CaLa2ZrO6 (space group R3) | DD-RSH-CAM | theoretical E_gap: 7.29 eV
Mg6SiSn (space group Amm2) | HSE06 hybrid DFT | theoretical E_gap: 0.00 eV
AuGa2AlSb4 (space group C2/m) | SCAN+rVV10 | theoretical E_gap: 0.00 eV
HfZrMo2 (space group P4/mmm), on the lattice of HfTaMo2 | HSE06 hybrid DFT | theoretical E_gap: 0.00 eV
CsAuO2 (space group C2/m, #12) | HSE06 hybrid DFT | theoretical E_gap: 2.73 eV
LaAg3Si (space group I4mm, #107) | r²SCAN+SOC | theoretical E_gap: 0.00 eV
Cd5SSeTe3 (space group R3m), +0.8% uniaxial strain along [0001] | DD-r²SCANH | theoretical E_gap: 1.26 eV
Al3P2As (space group P3m1, #156), +1.5% uniaxial strain along [1-100], other dimensions held | HSE06 hybrid DFT | theoretical E_gap: 2.03 eV